First-principles data

According to transition-state theory on PBEsol with r2SCAN+rVV10's prefactor, the isolated Mn adatom on Os(0001) at an A step (square microfacet) (remark: the same calculation in r2SCAN+rVV10 missed its lab check on barriers) has a Γ_hop per path on the terrace at 25 °C of 2.2e+08 s⁻¹, a Γ_hop per path on the terrace at 100 °C of 1.4e+09 s⁻¹, a Γ_hop per path on the terrace at 250 °C of 1.2e+10 s⁻¹ and a Γ_hop per path on the terrace at 400 °C of 3.9e+10 s⁻¹.

According to transition-state theory on r2SCAN+rVV10, the isolated Ti adatom on Ag(111) at an A step (square microfacet) (remark: this method missed its lab check on barriers; the adatom is metastable, as it's lower once it enters or rearranges the surface; only a scale, as the barrier is under 3 kT) has a Γ_hop per path on the terrace at 25 °C of 1.4e+12 s⁻¹, a Γ_hop per path on the terrace at 100 °C of 1.4e+12 s⁻¹, a Γ_hop per path on the terrace at 250 °C of 1.5e+12 s⁻¹ and a Γ_hop per path on the terrace at 400 °C of 1.6e+12 s⁻¹.

According to transition-state theory on r2SCAN+rVV10 with PBEsol's prefactor, a single Sn adatom at a close-packed step of Nb(110) (remark: this method missed its lab check on barriers; the program warned about an electronic state; the slab's magnetism may be an artefact) has a Γ_hop per path on the terrace at 25 °C of 1.9e+08 s⁻¹, a Γ_hop per path on the terrace at 100 °C of 1.2e+09 s⁻¹, a Γ_hop per path on the terrace at 250 °C of 8.9e+09 s⁻¹ and a Γ_hop per path on the terrace at 400 °C of 2.7e+10 s⁻¹.

According to transition-state theory on r2SCAN+rVV10, the isolated Fe adatom on Re(0001) at an A step (square microfacet) (remark: this method missed its lab check on barriers) has a Γ_hop per path on the terrace at 25 °C of 1.9e+08 s⁻¹, a Γ_hop per path on the terrace at 100 °C of 1.3e+09 s⁻¹, a Γ_hop per path on the terrace at 250 °C of 1.2e+10 s⁻¹ and a Γ_hop per path on the terrace at 400 °C of 4e+10 s⁻¹.